{"formula": "clean (100)-oriented TiN surface", "case": "surface Ti atom (bonded to 5 N, and to P of the adsorbate; 0.1 Å below the adsorbate-free surface's top heavy atom) beside intact adsorbed PH3, adsorbed at a surface density of 0.86 × 10¹⁴ per cm²", "xc": "PBEsol ΔSCF on r2SCAN+rVV10 geometries", "remark": "its lab check passed, but had no case like this", "Ti 2p3/2 core-level shift with respect to the substrate line [eV]": -0.01}
{"formula": "pristine C54 TiSi2(001)", "case": "surface Ti atom (bonded to 7 Si, and to N of the adsorbate; level with the adsorbate-free surface's top heavy atom) beside intact adsorbed N2O, adsorbed at a surface density of 0.64 × 10¹⁴ per cm²", "xc": "r2SCAN ΔSCF on r2SCAN+rVV10 geometries", "remark": "its lab check passed, but had no case like this; the thin slab distorts; the surface is metastable, as it has a lower form; at best metastable, as a reacted form is lower", "Ti 2p3/2 core-level shift with respect to the substrate line [eV]": 0.54, "initial-state component of the Ti 2p3/2 binding energy shift with respect to the substrate line [eV]": 0.79, "final-state contribution to the Ti 2p3/2 core-level shift relative to the substrate peak [eV]": -0.25}